Cl substituting for Si at the (211) twin boundary in C11b WSi2, one solute atom per 0.85 nm² by r²SCAN (remark: not checked against measurements) → Rice-Wang change in the work of separation per solute atom (negative if embrittling) (solute at its most stable site on either fracture surface) -3.64 eV, change in the work of separation per area (solute at its most stable site on either fracture surface) -0.68 J/m², free-surface segregation energy from a substitutional site in bulk WSi2 (negative if bound) (solute at its most stable site on either fracture surface) -5.58 eV
F interstitial at the coincidence-site-lattice interface between tetragonal MoSi2(110) and N-terminated TiN(111), one solute atom per 0.71 nm², matched at 4:9 surface cells, rotated by 0.1°, TiN strained by 0.9% and 0.6% by GGA-PBEsol (remark: the same calculation in r2SCAN missed its lab check; an idealized interface, with no sites tried inside the TiN; the fracture surfaces are metastable) → Rice-Wang change in the work of separation per solute atom (negative if embrittling) (solute on the MoSi2 fracture surface) -1.68 eV